DFT results

Q: What does r2SCAN+rVV10 give for MoF₆ adsorbate on TiN(111) with a mixed O/O-H termination (2:1) that completely fills the next-layer N sites (associative (non-dissociative) adsorption at 1.08 nm⁻²) (remark: an idealized termination; a bond of the surface opens)?
A: The min. d(Mo–Ti), adsorbate Mo to surface Ti is 2.53 Å, the min. d(F–Ti), adsorbate F to surface Ti is 2.01 Å, the shortest H-bond distance r(H···F), surface O-H donor is 1.76 Å and the largest Mo-F bond length change upon adsorption is 0.289 Å.